Within Stillinger-Weber (force field), wurtzite gallium nitride (space group #186) (under biaxial strain of +3% in the (11-20) plane, other dimensions fixed) is found to have an energy relative to the unstrained cell of 30.31 meV/atom and a mean in-plane stress, positive in tension of 13.43 GPa.
Within Stillinger-Weber (force field), a 2D slab of molybdenum disulfide (MoS2) (uniaxially strained by +1% along a shortest lattice vector, transverse dimensions unchanged) is found to have an energy relative to the unstrained cell of 0.912 meV/atom and a uniaxial stress, positive in tension of 1.027 N/m.
ordered Ge0.25Si0.75 (space group #160) (+1.2% uniaxial deformation along [0001]) was studied in Tersoff (force field), where its energy relative to the unstrained cell equals 1.536 meV/atom and its uniaxial stress, positive in tension equals 1.973 GPa.
Within LDA, cristobalite-like germanium diselenide (space group #122) (ε = -2.4% along [100], all other strain components zero) (remark: doubtful: it includes the strain energy of another functional's geometry) is found to have an energy relative to the unstrained cell of -3.443 meV/atom.
FeMg3B8 (space group #65) (+1.5% biaxial strain parallel to (001)) was studied in r²SCAN (remark: doubtful), where its energy relative to the unstrained cell equals 4.981 meV/atom and its mean in-plane stress, positive in tension equals 5.774 GPa.
A 2D slab of ordered YCI0.5Br0.5 (uniaxial strain of -1% parallel to the shortest primitive vector) was studied in CHGNet 0.3.0 (machine-learned potential), where its energy relative to the unstrained cell equals 0.202 meV/atom and its uniaxial stress, positive in tension equals -0.286 N/m.
ordered CuIn0.5Ga0.5O2 (space group #164) (-1% uniaxial deformation along [0001]) was studied in MACE-MPA-0 (machine-learned potential), where its energy relative to the unstrained cell equals 1.120 meV/atom and its uniaxial stress, positive in tension equals -2.796 GPa.
Within rev-vdW-DF2, CdI2-type hafnium diselenide (ε = -1.5% along [11-20], all other strain components zero) is found to have an energy relative to the unstrained cell of 2.295 meV/atom and a uniaxial stress, positive in tension of -2.004 GPa.
A15 V3As (under biaxial strain of +1.5% in the (110) plane, other dimensions fixed) was studied in r²SCAN, where its energy relative to the unstrained cell equals 8.716 meV/atom and its mean in-plane stress, positive in tension equals 6.902 GPa.
Within LDA, tetragonal BaTiO3 (space group P4mm) (+1.6% biaxial strain in the (110) plane, other dimensions held) is found to have an energy relative to the unstrained cell of 7.066 meV/atom and a mean in-plane stress, positive in tension of 5.453 GPa.
ZrTi3O8 (space group C222) (+3% biaxial strain in the (010) plane, other dimensions held) was studied in LDA+U, where its energy relative to the unstrained cell equals 31.36 meV/atom and its mean in-plane stress, positive in tension equals 12.81 GPa.
Within PET-OMAD-S (machine-learned potential), w-boron nitride (-1% uniaxial deformation along [11-20]) is found to have an energy relative to the unstrained cell of 1.595 meV/atom and a uniaxial stress, positive in tension of -8.682 GPa.
Al2Ti3Y3C2 (space group #99) (+4.5% biaxial strain parallel to (100)) was studied in PET-MAD-S 1.6 (machine-learned potential), where its energy relative to the unstrained cell equals 43.50 meV/atom and its mean in-plane stress, positive in tension equals 7.049 GPa.
GeSiCSn (space group #156) (-2.4% uniaxial deformation along [11-20]) was studied in PET-OMat-S (machine-learned potential), where its energy relative to the unstrained cell equals 4.979 meV/atom and its uniaxial stress, positive in tension equals -3.531 GPa.
In4Te2SeS (space group P3m1) (+3% biaxial strain in the (0001) plane) was studied in PBE+D3(BJ), where its energy relative to the unstrained cell equals 10.49 meV/atom and its mean in-plane stress, positive in tension equals 1.716 GPa.
Within LDA, GeS (space group R3m) (+0.75% biaxial strain in the (0001) plane) is found to have an energy relative to the unstrained cell of 0.809 meV/atom and a mean in-plane stress, positive in tension of 0.954 GPa.
GeTi3O8 (space group P312) (-1.5% uniaxial strain along [0001]) was studied in r²SCAN, where its energy relative to the unstrained cell equals 1.262 meV/atom and its uniaxial stress, positive in tension equals -0.993 GPa.
B1 aluminum nitride (-0.8% biaxial strain parallel to (111)) was studied in PBE+D4, where its energy relative to the unstrained cell equals 2.444 meV/atom and its mean in-plane stress, positive in tension equals -6.083 GPa.
Within PET-MAD-S 1.6 (machine-learned potential), ordered Hf0.5Zr0.5O2 (space group #115) (under biaxial strain of +1.6% in the (001) plane, other dimensions fixed) is found to have an energy relative to the unstrained cell of 10.62 meV/atom and a mean in-plane stress, positive in tension of 9.190 GPa.
Within GGA-PBE, CuAu-ordered In0.5Ga0.5Sb (space group #115) (under biaxial strain of +1% in the (001) plane, other dimensions fixed) is found to have an energy relative to the unstrained cell of 1.819 meV/atom and a mean in-plane stress, positive in tension of 0.846 GPa.
A 2D slab of diphosphorus triselenide (P2Se3) (+1% in-plane uniaxial strain perpendicular to the shortest lattice vector) was studied in GGA-PBEsol, where its energy relative to the unstrained cell equals 0.552 meV/atom and its uniaxial stress, positive in tension equals 0.387 N/m.
Zn2Co3O8 (space group #186) (-0.5% biaxial strain parallel to (0001)) was studied in SevenNet-0+D3(BJ) (machine-learned potential), where its energy relative to the unstrained cell equals 0.283 meV/atom and its mean in-plane stress, positive in tension equals -0.958 GPa.
Within GGA-PBE, In3N2P (space group Cm) (+1.8% shear strain between [001] and [010]) is found to have an energy relative to the unstrained cell of 0.605 meV/atom and a shear stress of 0.568 GPa.
Zr5Hf2N7 (space group #166) (-0.75% biaxial strain parallel to (0001)) was studied in SevenNet-0 (machine-learned potential), where its energy relative to the unstrained cell equals 1.425 meV/atom and its mean in-plane stress, positive in tension equals -2.522 GPa.
Ga4Al2P3As3 (space group #1) (-3% uniaxial deformation along [010]) was studied in GFN1-xTB (tight binding), where its energy relative to the unstrained cell equals 5.459 meV/atom and its uniaxial stress, positive in tension equals -2.657 GPa.
Within GGA-PBEsol, Pb5Mg3S7Se (space group #160) (+0.8% biaxial strain parallel to (0001)) is found to have an energy relative to the unstrained cell of 0.826 meV/atom and a mean in-plane stress, positive in tension of 0.746 GPa.
Ni4Pt3Ge3Si (space group #156) (-0.8% biaxial strain parallel to (0001)) was studied in MACE-MPA-0 (machine-learned potential), where its energy relative to the unstrained cell equals 0.598 meV/atom and its mean in-plane stress, positive in tension equals -0.837 GPa.
Within PET-OMAD-S (machine-learned potential), kesterite CZTSe (+2% uniaxial deformation along [110]) is found to have an energy relative to the unstrained cell of 1.782 meV/atom and a uniaxial stress, positive in tension of 1.266 GPa.
SiSn (space group R3m) (-1.5% biaxial strain in the (0001) plane, other dimensions held) was studied in GGA-PBEsol (remark: doubtful), where its energy relative to the unstrained cell equals 5.199 meV/atom.
Within MACE-MPA-0 (machine-learned potential), WHfO5 (space group #6) (+4.5% biaxial strain parallel to (100)) is found to have an energy relative to the unstrained cell of 62.11 meV/atom and a mean in-plane stress, positive in tension of 14.83 GPa.
Nb8AsP7 (space group C2) (+1.5% uniaxial strain along [100]) was studied in GGA-PBE, where its energy relative to the unstrained cell equals 3.936 meV/atom and its uniaxial stress, positive in tension equals 5.236 GPa.
Within PET-OMat-S (machine-learned potential), a sheet of Pd2TeSeS2 (+1% biaxial strain in its plane) is found to have an energy relative to the unstrained cell of 1.902 meV/atom and a mean in-plane stress, positive in tension of 0.547 N/m.